[PBEsol] ordered Ta2Mo0.5W0.5O6 in #12 (remark: doubtful: the cell and its end members may not have kept one structure): enthalpy of mixing ΔH_mix from the P-31m end members Ta2MoO6 and Ta2WO6 = 2.780 meV/atom